At the DFT-HSE06 level, the Zn–Ge complex (Zn_Si–Ge_Si) in silicon (charge 0, spin 1, about Cs symmetry, nucleus: Si with 3 Si at 2.35 to 2.36 Å and 1 Ge at 2.40 Å, 2.4 Å from the atom with the most spin, mean of 2 alike) (remark: the ground state is unsure) shows a net spin on the atom (in its Voronoi cell) of 0.044 electrons, a net s spin on the atom (in its PAW sphere) of 0.001 electrons, a net p spin on the atom (in its PAW sphere) of 0.016 electrons and a net d spin on the atom (in its PAW sphere) of 0.003 electrons.